| Crystal | Space group | System | Functional | Remark | Result |
|---|---|---|---|---|---|
| AsGe2Pd6(10-10) surface | P-62m, hexagonal | 11.9 Å slab | PET-OMat-S (machine-learned potential) | - | specific surface energy 1.17 J m⁻² |
| PtPd3 | I4/mmm | (100) surface, 7.8 Å film | hybrid DFT (HSE06) | - | DOS near EF (about ±0.2 eV) 0.915 states/eV per atom |
| CrBr2 | P42/mnm | (001) surface, 5.6 Å film | HISS | doubtful: it includes the strain energy of another functional's geometry | specific surface energy 0.53 J m⁻² |
| Al2As5B2Ga | R3m, rhombohedral | - | hybrid DFT (HSE06) | - | calculated bandgap 1.02 eV |
| Be3CdZn3S7 | R3m | neutral S vacancy (site 6 of 7), 42-atom cell | hybrid DFT (HSE06) | - | calculated widest band gap in the vicinity of the Fermi level 2.987 eV; calculated HOMO-LUMO gap 2.987 eV |
| Ag2S2SnTe2Zn | Fmm2, orthorhombic | neutral missing sulfur atom (v_{S}), 32-atom simulation cell | DFT (r2SCAN) | - | average outward movement of the atoms coordinating the defect site -0.249 Å; maximum host-atom displacement Δr_max 0.917 Å |
| stannite Cu2SiTe4Zn | I-42m, tetragonal | vanadium atom occupying a zinc lattice site, 1 out of 5 | MACE-MPA-0+D3(BJ) (machine-learned potential) | - | substitutional energy 1.35 eV |
| CuO4Ru(001) surface | P2_1/c, monoclinic | 10.3 Å slab | DFT (r2SCAN) | - | mean distance to the closest neighbouring atom 1.838 Å; slab thickness between the outermost nuclei 9.542 Å; min. internuclear distance 1.764 Å |